According to r2SCAN with HSE06's opening, amorphous SiO2/largely crystalline HfO2 with an oxide layer whose cations are 75% Sr and 25% Y (remark: a learned potential made the glass) has a calculated slab band gap of 4.767 eV.
According to r2SCAN with HSE06's opening, amorphous SiO2/largely crystalline HfO2 with an oxide layer of 50% Nb and 50% Tm, at 10.9×10¹⁴ cations/cm² (remark: a learned potential made the glass; this method failed its lab check; 4f levels left out) has a calculated slab band gap of 4.202 eV.
According to r2SCAN with HSE06's opening, amorphous SiO2/largely crystalline HfO2 with an oxide layer whose cations are 75% Be and 25% Y (remark: a learned potential made the glass) has a calculated slab band gap of 5.021 eV.
At the r2SCAN with HSE06's opening level, amorphous SiO2/largely crystalline HfO2 with an oxide layer whose cations are 75% Ce and 25% Dy (remark: a learned potential made the glass; 4f levels left out) shows a calculated slab band gap of 2.756 eV.
At the r2SCAN with HSE06's opening level, amorphous SiO2/largely crystalline HfO2 with an oxide layer of 75% Al and 25% Ce (remark: a learned potential made the glass) shows a calculated slab band gap of 2.729 eV.
At the r2SCAN with HSE06's opening level, amorphous SiO2/largely crystalline HfO2 with an oxide layer of 50% Rb and 50% Ta (remark: a learned potential made the glass) shows a calculated slab band gap of 4.634 eV.
At the r2SCAN with HSE06's opening level, amorphous SiO2/largely crystalline HfO2 with an oxide layer whose cations are 75% Mg and 25% Ga (remark: a learned potential made the glass) shows a calculated slab band gap of 4.904 eV.
According to r2SCAN with HSE06's opening, the amorphous-SiO2/mostly crystalline HfO2 interface with an oxide layer of Ge and Li in a 50:50 ratio at a dose of 3.6×10¹⁴ cations per cm² (remark: a learned potential made the glass; this method failed its lab check) has a calculated slab band gap of 4.934 eV.
At the r2SCAN with HSE06's opening level, amorphous SiO2/largely crystalline HfO2 with an oxide layer whose cations are 75% Mg and 25% Zr (remark: a learned potential made the glass) shows a calculated slab band gap of 4.912 eV.
At the r2SCAN with HSE06's opening level, the amorphous-SiO2/mostly crystalline HfO2 interface with an oxide layer of Pa and Ta in a 50:50 ratio at a dose of 3.6×10¹⁴ cations per cm² (remark: a learned potential made the glass; this method failed its lab check) shows a calculated slab band gap of 4.385 eV.
At the r2SCAN with HSE06's opening level, the amorphous-SiO2/mostly crystalline HfO2 interface with an oxide layer of Mg at a dose of 3.6×10¹⁴ cations per cm² (remark: a learned potential made the glass; this method failed its lab check) shows a calculated slab band gap of 4.872 eV.
At the r2SCAN with HSE06's opening level, amorphous SiO2/largely crystalline HfO2 with an oxide layer whose cations are 50% Gd and 50% Ti (remark: a learned potential made the glass; 4f levels left out) shows a calculated slab band gap of 4.276 eV.
According to r2SCAN with HSE06's opening, amorphous SiO2/largely crystalline HfO2 with an oxide layer whose cations are 75% Li and 25% W (remark: a learned potential made the glass) has a calculated slab band gap of 4.161 eV.
At the r2SCAN with HSE06's opening level, amorphous SiO2/largely crystalline HfO2 with an oxide layer of 50% Dy and 50% Ra (remark: a learned potential made the glass; 4f levels left out) shows a calculated slab band gap of 4.669 eV.
According to r2SCAN with HSE06's opening, the amorphous-SiO2/mostly crystalline HfO2 interface with an oxide layer of Mg and Nb in a 50:50 ratio at a dose of 10.9×10¹⁴ cations per cm² (remark: a learned potential made the glass; this method failed its lab check) has a calculated slab band gap of 4.095 eV.
At the r2SCAN with HSE06's opening level, amorphous SiO2/largely crystalline HfO2 with an oxide layer whose cations are 50% Ba and 50% Po (remark: a learned potential made the glass) shows a calculated slab band gap of 3.729 eV.